Computed values

compound & method & remark & log10 of the forward rate constant in s⁻¹ at 200 °C, per site at unit coverages & log10 of the forward rate constant in s⁻¹ at 300 °C, per site at unit coverages & log10 of the forward rate constant in s⁻¹ at 400 °C, per site at unit coverages & log10(k_rev/s⁻¹) at 300 °C, per site at unit coverages \\
\hline
OCHC(O)O* + O* -> OC(O)CO* + OH* on Cu (111) & harmonic transition-state theory on r2SCAN+rVV10//rev-vdW-DF2 & the same calculation in rev-vdW-DF2 missed its lab check on barriers & 5.8 & 7.1 & 7.9 & 6.3 \\